DFT results

| Compound | System | Method | Remark | Result |
|---|---|---|---|---|
| bare Si(100), with buckled dimers (p(2×2)) | etch step SF6(g) → 3 F (each on 1 Si) + SF3 (on 1 Si) (SF6 breaking its S-F bond), 1.18 nm² cell | r2SCAN+rVV10 | - | F-S separation at the saddle point (bond broken in the reaction) 1.85 Å; lower bound on the imaginary-mode wavenumber of the transition state 425 cm^-1 |
| amorphous Al2O3 with 7.2 OH per nm² | reaction C10H23OSi* + H* → C10H24OSi at a full inhibitor layer of (dimethylamino)dimethyl(octyl)silane (bound by SiMe2(nOct)(NMe2) + H* → SiC10H23* + C2H7N; 2.7 per nm²), 1.11 nm² cell | transition-state theory on optB88-vdW//r2SCAN+rVV10 | r2SCAN+rVV10 missed its lab check on layers' densities and losses; crowded by its periodic images; one patch of a glass that a learned potential made; the loss may only thin the layer; the slab has a lower form | log10 of the net rate per site in s⁻¹ at 150 °C, for this reaction in the absence of competing ones -5.2; log10 of the net rate per site in s⁻¹ at 250 °C, for this reaction in the absence of competing ones -0.1; log10 of the net rate per site in s⁻¹ at 350 °C, for this reaction in the absence of competing ones 3.3; log10 of the net rate per site in s⁻¹ at 450 °C, for this reaction in the absence of competing ones 5.7 |
| conversion of surface-bound IrCl(CO)3 and Zn(C2H5) into surface-bound Zn(C2H5)Cl and Ir(CO)3 on Ir(111) | - | harmonic transition-state theory on RPBE//rev-vdW-DF2 | a bond is so stretched that an adsorbate may be little more than its pieces; no saddle, and the path may rise further | log10 of the reverse rate constant in s⁻¹ at 300 °C, per site at unit coverages 10.2 |
| an isolated pair of neutral Ar and Cu atoms | lowest electronic state found, head-on collision, by centre-of-mass energy | scalar-relativistic PBE0 | not checked against measurements | apsis of the collision at 1000 eV 0.501 Å; apsis of the collision at 3000 eV 0.3331 Å |
| the reaction CH3CCH* → CH2CCH* + H* on Cu(111) | - | r2SCAN+rVV10//rev-vdW-DF2 | the same calculation in rev-vdW-DF2 missed its lab check | reaction barrier measured from the adsorbed reactant 1.35 eV; apparent activation energy relative to the gas-phase reactant -0.43 eV |
| amorphous indium-zinc oxide (1:1 In:Zn) | In atom (bonded to 5 O; 3.92 Å from the defect) at an O vacancy holding one H (charge -1; as H on metal; the missing O was bonded to 2 In and 1 Zn; nearest metals In at 1.6 Å, In at 1.8 Å, Zn at 2.3 Å, In at 3.2 Å and In at 3.3 Å) | r2SCAN meta-GGA | not checked against measurements; a learned potential made the glass; the structure isn't a minimum in HSE06; it may ionize in a larger cell; metals trap two of the electrons, and in HSE06 such forms are almost never as stable as charge +1; without the cell's charged background, about 0.2 eV higher per unit of positive charge; with the core hole its sign may differ | initial-state In 1s core-level binding energy shift relative to the In average in the defect-free film -0.20 eV; initial-state ΔBE(In 1s) vs. the same atom without the defect 0.04 eV |
| O vacancy with 2 added F atoms near the amorphous HfO2/amorphous SiO2 interface | 1.2 Å from interface 1 on the amorphous HfO2 side | HSE06 hybrid DFT | one site in one model; a nearby site is lower; a lower state of another sort isn't counted; a lower structure may be missing; includes a wider rearrangement of the stack; not checked against measurements | energy released on binding 2 free F atoms, for E_F = E_VBM of amorphous HfO2 4.21 eV; binding energy against dissociation into 2 free F atoms (positive = bound), at E_F = E_V + E_g/2 of amorphous HfO2 9.77 eV |
| Ba-doped polar orthorhombic ZrO2 (Pca2₁) with Ba on 3.12% of cation sites and charge-compensating vacancies on 1.56% of O sites | coherently strained (111) film, 0% biaxial, disorder represented by one Zr31BaO63 quasirandom cell, single ferroelectric domain, 1-axis long, 3-axis parallel to the fluorite-referenced polarization | r2SCAN+rVV10 | not checked against measurements | e33 -1.65 C/m²; e31 -1.63 C/m²; e32 -2.06 C/m²; e15 -0.26 C/m²; e24 0.64 C/m² |